rev-vdW-DF2 on r²SCAN+rVV10 geometries gives one H2 molecule on free-standing monolayer 1H-MoS2 with a vacancy of one Mo and all its six S neighbours (remark: r2SCAN+rVV10 missed its lab check on the few such cases measured; the empty opening is metastable; the gas bonds to the opening on its way, and may stay there; the molecule splits and forms again on the way; the molecule can also react with the sheet; partly strain, at r2SCAN+rVV10's lattice constant) a permeation transition-state energy relative to the gas phase of 0.148 eV and a permeation barrier from the physisorbed state of 0.208 eV.